Calculated properties

[DFT-PBEsol] AgPbCl3 [Pm, no. 6]: arithmetic mean of the Voigt and Reuss shear moduli = 3.85 GPa, Young's modulus (Voigt–Reuss–Hill average) = 10.78 GPa, ν_VRH = 0.399, polycrystalline P-wave velocity = 2.262 km s⁻¹, aggregate shear-wave velocity V_S = 0.929 km s⁻¹
[SCAN] CdScS2 [R-3m, no. 166], at the lattice parameters of MgScS2: N(E) within ~0.2 eV of E_F = 0.633 states/eV per atom, ⟨v_F⟩ = 2.719 10⁵ m/s
[DFT-PBEsol] LiLuSi2O6 [R-3, no. 148]: electron effective mass m* = 0.58 m₀
[DFT-PBEsol] W2Si [I4/mcm, no. 140]: cell volume per atom = 14 Å^3/atom
[DFT (LDA)] chalcopyrite zinc tin nitride, at 2.5 GPa: lowest optical phonon frequency at Γ (imaginary shown as negative) = 136.5 cm-1
[hybrid DFT (HSE06)] BSi2As [I-42d], +1% biaxial strain in the (100) plane, other dimensions held: average distance from each atom to its closest neighbor = 2.128 Å, shortest Si nearest-neighbour distance = 2.037 Å, longest Si–neighbour distance in the first coordination sphere = 2.038 Å
[vdW-DF] full-Heusler NbFe2Al [Fm-3m, no. 225], (110) in-plane biaxial strain of +1%: cell volume per atom = 14 Å^3/atom
[r2SCAN+D3(BJ)+SOC] W5Ag [Cmmm, no. 65], (001) in-plane biaxial strain of -2%: N(E) within ~0.2 eV of E_F = 0.596 states/eV per atom, energy relative to the unstrained structure = 20.24 meV atom⁻¹, direction-averaged in-plane stress σ_ip (positive for tension) = -10.85 GPa
[DFT-PBEsol] Ga2AlBP4 [Amm2, no. 38], uniaxial [010] strain of -4.5%: energy relative to the unstrained structure = 19.99 meV atom⁻¹, uniaxial stress (tension positive) = -8.045 GPa
[WC] Si3P4 [Fd-3m]: calculated VBM–CBM gap = 0.0 eV
[PBEsol0] Zn2HfSnO6 [R3]: calculated VBM–CBM gap = 5.1 eV
[DFT (r2SCAN)] Li2HfBr2I4 [C2/m] (remark: without LO-TO splitting): highest-frequency Γ mode without LO–TO splitting = 279 cm-1
[PBEsol+DMFT] Ca2CuO3 [Immm], +0.5% uniaxial strain along [001]: largest lasting magnetic moment of any d shell in the paramagnetic regime = 0.753 Bohr magnetons, highest instantaneous on-site magnetic moment of the d electrons = 0.906 Bohr magnetons
[PET-MAD-S 1.6 (machine-learned potential)] Ti3AlC [Pm-3m], +1.2% biaxial strain in the (001) plane: lowest optical phonon frequency at Γ (imaginary shown as negative) = 235.5 cm-1
[DFT-PBEsol] Mg3YPd4 [P4/mmm, no. 123]: N(E) within ~0.2 eV of E_F = 0.356 states/eV per atom
[bond-order (force field)] wurtzite cadmium telluride, +1.5% shear deformation between [11-20] and [1-100]: lowest optical phonon frequency at Γ (imaginary shown as negative) = 46.19 cm-1